Al$_{2}$Si$_{2}$TeSe (space group P2/m) was studied in DFT (LDA) (remark: doubtful: it includes the strain energy of another functional's geometry), where its formation enthalpy equals -0.34 eV/atom.
Within DFT-r2SCAN, Zr$_{2}$Ta$_{4}$Mo$_{2}$Si$_{3}$Ge (space group C2) is found to have a DOS within ~0.4 eV of E$_{F}$ of 0.637 states/eV per atom and a ΔH$_{mix}$ relative to ZrTa$_{2}$MoSi$_{2}$ (Fmm2) and ZrTa$_{2}$MoGe$_{2}$ (Fmm2) of 0.495 meV/atom.
Cadmium incorporated on the zinc sublattice (CdZn) in stannite copper zinc tin sulfide (1 out of 4) was studied in DFT-HSE06 (remark: doubtful: it includes the strain energy of another functional's geometry), where its energy of substitution equals 0.48 eV.
Neutral gallium on the magnesium site (GaMg) (next to 4 Ga and 8 Mg) in Mg$_{6}$GaSn (space group P4/mmm) (supercell of 32 atoms) was studied in DFT (LDA), where its DOS within ~0.4 eV of E$_{F}$ equals 0.370 states/eV per atom.
Within HSE06+D3, a sheet of Mo2SSe3 (space group Pmc21) (1 layer) (remark: doubtful) is found to have an electron affinity of 3.93 eV.
Within DFT-PBEsol, B substituting for Si in AgCuZnSiTe4 (space group I-4) (1 in 4) is found to have an energy of substitution of 1.11 eV.
Within SevenNet-l3i5+D3(BJ) (machine-learned potential), HBiSe2O6 (space group Cmc21) is found to have an average volume per atom of 16.9 Å3/atom.
Within DFT-PBEsol, the (11$\bar{2}$0) surface plane of LuCuO$_{2}$ (space group R$\bar{3}$m) (5.1-Å-thick slab) is found to have an ionization energy of 3.64 eV.
Al$_{3}$BP$_{3}$As (space group Pmm2) was studied in PET-OMAD-S (machine-learned potential), where its isotropic shear modulus μ (Hill approximation) equals 48.97 GPa, its Hill Young's modulus E$_{H}$ equals 124.7 GPa, its ν (Hill average) equals 0.273, its empirical Vickers hardness estimate equals 7.395 GPa, its longitudinal wave speed c$_{L}$ in a polycrystal equals 7.351 km s⁻¹ and its polycrystalline transverse sound velocity equals 4.109 km s⁻¹.
The (11-20) surface of TaNiGa (space group P-6m2) (6.2 Å film) was studied in optPBE-vdW, where its electron work function equals 4.89 eV.
Ti$_{4}$Ta$_{4}$C$_{7}$N (space group Fdd2) (dopants far apart) was studied in DFT-r2SCAN, where its shortest N–N distance equals 5.381 Å.
Y6As5S (space group C2/m) was studied in r²SCAN+rVV10, where its DOS within ~0.4 eV of E$_{F}$ equals 0.166 states/eV per atom.
Y$_{2}$NiAs$_{2}$ (space group P6$_{3}$/mmc) was studied in PET-OMat-S (machine-learned potential), where its average volume per atom equals 20.8 Å3/atom.
The (100) surface plane of Nb$_{3}$WMo$_{2}$ (space group Cmmm) (6.8-Å-thick slab) was studied in DFT-r2SCAN (remark: doubtful: the cells may differ in a second way, such as a distortion that only some of them made, so their differences needn't come from the stated change), where its surface formation energy equals 2.90 J m⁻².
Within DFT-r2SCAN, the (110) surface plane of La$_{5}$NS$_{4}$ (space group I4/mmm) (5.7-Å-thick slab) is found to have a ⟨d$_{NN}$⟩ of 2.722 Å, a film thickness (nucleus to nucleus) of 3.284 Å and a shortest interatomic distance of 2.263 Å.
A neutral Pt-on-Mg antisite in MgPt3 (space group I4/mmm) (32-atom cell, Mg-rich) was studied in DFT (LDA) (remark: doubtful: it includes the strain energy of another functional's geometry), where its formation energy E$_{f}$ equals 2.90 eV.